First-principles data

r2SCAN+rVV10 predicts that ScMnAsO [P4/nmm] (+0.5% biaxial strain in the (001) plane) has a magnetic moment of 0.86 Bohr magnetons per atom. optB88-vdW gives MoTeS₄ [P2/m, monoclinic] (+3% (100) biaxial strain) a magnetic moment of 0.33 Bohr magnetons per atom. LDA (VWN) predicts that Pd₂Ni [I4/mmm, tetragonal] has a magnetic moment of 0.45 Bohr magnetons per atom. r²SCAN gives PtFe₂Ni [R-3m, rhombohedral] a magnetic moment of 1.75 Bohr magnetons per atom. r²SCAN predicts that MnV₂ [I4₁/amd, tetragonal] (remark: doubtful) has a magnetic moment of 0.52 Bohr magnetons per atom. PBEsol gives MnRu₂Bi [Fm-3m, cubic] a magnetic moment of 1.01 Bohr magnetons per atom. r2SCAN+rVV10 predicts that TiRhNi₂ [I4/mmm, tetragonal] (in the TiRhCu₂ lattice) has a magnetic moment of 0.29 Bohr magnetons per atom. LDA gives Fe₅Ni [P4/mmm, tetragonal] (remark: not the ground state) a magnetic moment of 2.14 Bohr magnetons per atom. PBEsol gives MgFe₂O₃ [C2/m, monoclinic] (at 3 gigapascals) (remark: not the ground state) a magnetic moment of 0.00 Bohr magnetons per atom. r2SCAN+D3(BJ)-ATM gives AuO2F6 [P-1] (at 3 GPa) a magnetic moment of 0.11 Bohr magnetons per atom. HSE06 predicts that AuCrS2 [R-3m] (+2% biaxial strain in the (10-10) plane, other dimensions held) has a magnetic moment of 0.00 Bohr magnetons per atom. r²SCAN gives CoNi₂Ga [P4/mmm, tetragonal] (under uniaxial strain of -2% in the [001] direction) a magnetic moment of 0.54 Bohr magnetons per atom. PBEsol predicts that Ti₄WCu₃ [P4/mmm, tetragonal] (in the Ti₄WZn₃ lattice) has a magnetic moment of 0.23 Bohr magnetons per atom. r²SCAN predicts that CrRh2Sn [I4/mmm] (-2% uniaxial strain along [110]) has a magnetic moment of 0.00 Bohr magnetons per atom. r2SCAN+rVV10 predicts that Fe₇Al₂ [P-3m1, trigonal] (at 6 gigapascals) has a magnetic moment of 1.86 Bohr magnetons per atom. HSE12s predicts that NaNiO₂ (sodium nickelate) [P2₁/c, monoclinic] ([100]–[010] shear strain: +4.5%) has a magnetic moment of 0.25 Bohr magnetons per atom. As measured, unstrained PtNi3 (Cu3Au type (L1_2), ordered, Pm-3m) has a saturation moment per atom of 0.38 μB (annealed, ordered; extrapolated to 0 K). LDA gives L12 PtNi₃ [Pm-3m, cubic] (+0.5% (001) biaxial strain) a magnetic moment of 0.57 Bohr magnetons per atom. HSE06 gives LaEuPo₂ [P4/mmm, tetragonal] ([001]–[100] shear strain: +0.75%) a magnetic moment of 1.76 Bohr magnetons per atom. r²SCAN gives Mn₂RhB₂ [Cmmm, orthorhombic] ([010]–[001] shear strain: +3%) a magnetic moment of 1.33 Bohr magnetons per atom. r²SCAN gives FeCoSn₄ [I422, tetragonal] a magnetic moment of 0.54 Bohr magnetons per atom. optB86b-vdW+U predicts that BaSrCaFeO₅ [Imm2, orthorhombic] has a magnetic moment of 0.44 Bohr magnetons per atom. HSE06 predicts that TaNbCo₄Al₆ [I4/mmm, tetragonal] (in the TaNbRh₄Al₆ lattice) has a magnetic moment of 0.32 Bohr magnetons per atom. BEEF-vdW predicts that MgCoMn₃O₈ [P6₃mc, hexagonal] (remark: not the ground state) has a magnetic moment of 0.92 Bohr magnetons per atom. PBEsol+SOC predicts that MnMoCo₂ [P4/mmm, tetragonal] has a magnetic moment of 0.27 Bohr magnetons per atom.